Simulation summary

DFT (r2SCAN) predicts that a slab cut parallel to the (10-10) plane of ScPd2Sn intermetallic (slab thickness of about 12 Å, indexed in the ordered cell, Pd atoms nearest the surface replaced with Ni) has a density of states N(E) averaged over approximately E_F ± 0.2 eV of 0.586 states/eV per atom.